First-principles data

1. amorphous form of InGaZnO₄, O atom (bonded to 1 In, 1 Ga and 1 Zn; 3.80 Å from the defect) at an O vacancy holding one H (charge +1; as H on metal; the missing O was bonded to 2 In and 2 Zn; nearest metals Zn at 1.9 Å, In at 2.0 Å, In at 2.4 Å, Zn at 2.5 Å and Zn at 3.8 Å): LAK on r2SCAN geometries (remark: such values missed their lab check; a learned potential made the glass) C_Q(¹⁷O) 4.53 MHz